First-principles data

[r2SCAN+rVV10] triclinic C13H10Cl2O3S [#2]: principal component of the electric field gradient at the sulfur site = 8.58 ×10²¹ V/m², sulfur electric field gradient (EFG) asymmetry parameter = 0.13, absolute value of the nuclear quadrupole coupling constant of sulfur = 14.4 MHz, highest zero-field quadrupole resonance frequency of the S nuclei = 7.22 MHz